Calculated properties

| formula | space group | system | theory | remark | result |
|---|---|---|---|---|---|
| polar o-HfO2 co-doped on the cation sublattice with La (6.25%) and Ta (6.25%) | - | (001) layer strained biaxially by -2%, random alloy modelled by a single Hf28La2Ta2O64 SQS, no domain walls, long axis as 1 and polarization direction as 3, fluorite taken as the nonpolar reference | r2SCAN+rVV10 | - | clamped-ion piezoelectric coefficient e33 0.66 C/m²; internal-relaxation part of the piezoelectric stress coefficient e33 -1.66 C/m²; clamped-ion elastic modulus C33 463 GPa |
| gas-phase DEA reaction CF3CO + e⁻ → CF3C + O⁻ | - | parent molecule: trifluoroacetyl radical | PBE0-D3(BJ)//ωB97X-D3(BJ) | not checked against measurements | reaction threshold energy from thermochemistry at 0 K 6.75 eV |
| initially bare Si(100), with buckled dimers (p(2×2)), after adsorbing 5.1 HCl per nm² | - | 1.18 nm² cell | r2SCAN+rVV10 | a rebuilt layer, which a real surface needn't reach; from a provisional projection | average H–Si ICOHP of added H bonded to 1 Si -6.05 eV; average H–Si ICOBI of added H atoms coordinated to 1 Si 0.92 |
| isolated neutral Se–W diatomic system | - | lowest-energy electronic state found | scalar-relativistic r2SCAN | - | E(HOMO) at a distance of 0.8 Å -4.29 eV; E(HOMO) at a distance of 0.9 Å -4.42 eV; E(HOMO) at a distance of 1 Å -4.53 eV; E(HOMO) at a distance of 1.1 Å -4.61 eV; E(HOMO) at a distance of 1.2 Å -4.53 eV; E(HOMO) at a distance of 1.3 Å -4.60 eV |
| ferroelectric orthorhombic (Pca2_1) Hf0.5Zr0.5O2(001) sandwiched between short-circuited Si-terminated CoSi2(001) electrodes | - | 8 cation planes thick, ordered alloy, fluorite-type CoSi2 strained to fit the film, abrupt single-domain model, polarization counted from cubic fluorite, at the interface that the polarization points away from | r2SCAN+rVV10 | not checked against measurements; the electrode is strained by up to 5.1% | number of contacts per unit area between film Hf and electrode Si atoms 11.4 per nm²; length of the shortest contact between hafnium in the film and silicon in the electrode 3.20 Å; ⟨d⟩ of Hf(film)–Si(electrode) contacts 3.32 Å |
| CH3O adlayer/C49-TiSi2(021) (Si-terminated, a < c < b) | - | A = 1.36 nm² | rev-vdW-DF2 | not checked against measurements | average formation energy per adsorbate at a coverage of 0.7 nm⁻², relative to gas-phase CH4, H2O and H2 -0.38 eV; average formation energy per adsorbate at a coverage of 3.7 nm⁻², relative to gas-phase CH4, H2O and H2 -0.21 eV; average formation energy per adsorbate at a coverage of 5.2 nm⁻², relative to gas-phase CH4, H2O and H2 -0.11 eV; average formation energy per adsorbate at a coverage of 7.4 nm⁻², relative to gas-phase CH4, H2O and H2 0.00 eV |
| Mo(NH2)Cl4_ads + H_ads → Mo(NH2)Cl3_ads + HCl_ads on Mo2N(001) (β phase, Mo/N-terminated) | - | - | rev-vdW-DF2 | this method puts whole depositions too far uphill | Δ_rE for separately adsorbed species 1.29 eV |
| Co(CH3CH(CH2)NC(CH3)NCH(CH3)CH3)(iPr-amd) adsorbed on Co(0001) | - | iPr-amd: N,N'-diisopropylacetamidinate | rev-vdW-DF2 | - | maximum C–N bond distance in the adsorbate 1.50 Å; maximum Co–N bond distance in the adsorbate 1.96 Å |
| Sn3GaZr5 | P63/mcm | crystal structure from r2SCAN | r2SCAN + Boltzmann transport with a constant mean free path | not checked against measurements | three-axis average of the transverse orbital MR at a field-mean free path product of 100 T nm 4.3 %; three-axis average of the transverse orbital MR at a field-mean free path product of 1000 T nm 86 %; longitudinal orbital magnetoresistance Δρ/ρ at Bℓ = 100 T nm, averaged over three axes 1.9 %; longitudinal orbital magnetoresistance Δρ/ρ at Bℓ = 1000 T nm, averaged over three axes 27 % |
| amorphous oxide with a metal composition of In:Ga:Zn = 1:1:2 | - | O atom (bonded to 1 In, 1 Ga and 1 Zn; 3.11 Å from the defect) at an O vacancy holding two H (charge +2; as one H on metal and a hydroxyl; the missing O was bonded to 1 In, 1 Ga and 2 Zn; nearest metals In at 2.0 Å, Zn at 2.2 Å, Zn at 2.4 Å, Ga at 2.6 Å and Zn at 3.5 Å) | r²SCAN | such values missed their lab check; a learned potential made the glass; includes a lasting rearrangement of the glass | oxygen-17 quadrupolar coupling C_Q 4.46 MHz; asymmetry η_Q of the quadrupole coupling tensor 0.04 |
| gaseous TiOBr⁻ | - | triplet, anion of: bromooxotitanium | ωB97X-D3(BJ) | - | Ti–O distance 1.643 Å; Ti–Br distance 2.540 Å; bond angle ∠(Br–Ti–O) 128 deg |
| Zn-doped monoclinic Hf0.5Zr0.5O2 (P21/c) with Zn on 9.38% of cation sites and charge-compensating vacancies on 4.69% of O sites | - | zero pressure, one Zr15Hf14Zn3O61 SQS | r2SCAN+rVV10 | - | density ρ 7.559 g/cc; ω_eff of the polar phonons 337 cm-1 |
| solid Al(C7H9N)Cl3 (C7H9N has SMILES Cc1cncc(C)c1) | - | hypothetical molecular crystal, P-1, primitive cell containing 2 f.u., structure prototype: the Ga analog | PBE0-D4//rev-vdW-DF2 | the same calculation in rev-vdW-DF2 missed its lab check on differences between like compounds | static energy of sublimation ΔE_sub, phonons and molecular vibrations excluded 118.5 kJ mol⁻¹; enthalpy of sublimation at 298 K 111.9 kJ mol⁻¹; static sublimation energy (D4 dispersion term only) 95.9 kJ mol⁻¹ |
| monoclinic HfO2 | - | B interstitial defect, total spin moment of 1 μB in the +2 charge state and 0 μB in the +1 charge state, with a metastable structure in the +2 charge state | HSE06 | one charge is never the lowest (negative U) | ε(+/2+) − E_v 3.00 eV; E_c − ε(+/2+) 2.72 eV |
| second intermediate in the aqueous cleavage of the Si-Sn bond of Si(OH)3-SnH3 (a cluster model of SiGeSn) by water | - | 3 further explicit waters, in pure water, associative path; at this point: with the bond broken and a new group on the center | ωB97M-V/SMD//B3LYP-D4 | - | IAO charge on the central Si atom 1.96 e; IAO charge on the leaving Sn -0.18 e |
| an O vacancy with added H and F near the interface of amorphous SiO2 on amorphous InGaZnO4 (model 2) | - | 1.7 Å into the amorphous SiO2 from interface 1 | HSE06 | one site in one model | net magnetic moment (spin only) in charge state 0 0.00 μ_B |
| SiC | P63mc | N_C at the (0001) double Shockley stacking fault (2SSF) of type (6,2), 4H polytype, Zhdanov notation read toward the Si face, charge state +1, relative to its bulk h site on the lower-energy side of the polar fault | r2SCAN (VASP) | not checked against measurements; uncertain by about 0.01 eV from the potential step across the fault | E_seg (cubic stacking, 0.9 Å from the fault midplane toward the cation face) 0.157 eV; relative defect energy ΔE at a cubic (k) site 1.6 Å from the fault mid-plane towards the anion-polar face 0.094 eV; E_seg (cubic stacking, 3.5 Å from the fault midplane toward the cation face) 0.222 eV; relative defect energy ΔE at a cubic (k) site 4.1 Å from the fault mid-plane towards the anion-polar face 0.039 eV; relative defect energy ΔE at a cubic (k) site 14.2 Å from the fault mid-plane towards the anion-polar face 0.057 eV |
| freestanding anatase (I41/amd) TiO2 (001) slab with 6 cation layers | - | pristine surface | r2SCAN on r2SCAN+rVV10 geometries | not checked against measurements; these methods wrongly put other TiO2 phases below rutile | energy above the bulk P42/mnm rutile phase 306.6 meV per cation; bulk energy of the corresponding polymorph with respect to rutile (P42/mnm) -42.5 meV per cation |
| amorphous oxide with a metal composition of In:Ga:Zn = 2:1:1 | - | 12 O atoms (those within 4 Å of the defect) at interstitial H (charge -1; as H on metal; nearest metals Ga at 1.6 Å, Zn at 2.4 Å, In at 2.7 Å, In at 3.3 Å and In at 3.3 Å) | r²SCAN | not checked against measurements; a learned potential made the glass; usually not the lowest form at this charge; without the cell's charged background, about 0.2 eV higher per unit of positive charge | average initial-state O 1s core-level binding energy shift relative to the same atoms in the defect-free structure -0.20 eV |
| the reaction Ru(Me-amd)2(CO)2* + O* → Ru(CH3NC(CH2)NCH3)(Me-amd)(CO)2* + OH* on Ru(10-11) | - | Me-amd: N,N'-dimethylacetamidinate | RPBE//rev-vdW-DF2 | the barrier may be too low, as DFT didn't follow the whole path | E_a relative to separately adsorbed reactants 1.04 eV |
| amorphous InGaZnO4 (cooled at 3 K/ps) | - | Zn atom (neighbours O at 1.91, 1.95 and 1.98 Å; nearest metal In at 2.95 Å; 2.08 Å from the defect) at an O vacancy (charge +1; the missing O was bonded to 1 Ga and 3 Zn; nearest metals Ga at 1.8 Å, Zn at 2.1 Å, Zn at 2.9 Å, Zn at 3.1 Å and Ga at 3.3 Å) | LAK on r2SCAN geometries | a learned potential made the glass; it may ionize in a larger cell; this form is never the stable one in HSE06 | s-channel spin population in the atom's projector augmented-wave sphere 0.008 electrons; p-orbital spin population in the atom's PAW sphere 0.010 electrons; local d spin magnetization in the PAW sphere 0.010 electrons |
| bare Cu(111) surface | - | (cyclopentadienyl)tris(dimethylamido)hafnium adsorbed on a full inhibitor layer of butanethiol (bound by BuSH → C4H9S* + ½ H2; 6.1 per nm²), less one molecule per cell,, supercell area of 1.48 nm² | optB88-vdW//r2SCAN+rVV10 | not checked against measurements | ΔE_ads for the molecularly adsorbed state (negative = stable) -1.01 eV |
| V_O defect in a stack of a-Al2O3 sandwiched between Ru(0001) electrodes | - | 3.6 angstrom from the electrode's outer atomic plane at interface no. 2, inside non-crystalline Al2O3, bonding partners 3 Al, 10.5×10¹³ per square centimetre | r²SCAN | one site in one model; unstable Bader basins | number of electrons transferred from the defect to the electrode (Bader) 0.03 |
| BPSG (Si28B6P4O75 model, Si:B:P = 14:3:2) | - | reaction B-O + NH3 → B-NH2 + H-O of one molecule with one B-O bond, one representative bond, r = 1.35 Å, attacked atom B (neighbors O ×3), leaving atom O (neighbors B ×1, Si ×1, bond angle 149°) | PBE0-D3(BJ) on r2SCAN+rVV10 geometries | barely checked against measurements; the glass is a bond-switching model; other bonds change too; probably about 0.2 eV too low, to judge by coupled cluster on molecules; includes the molecule's move from another atom, where it may react more easily | barrier to reaction from the molecule's energetically most favourable state beside the bond 1.79 eV |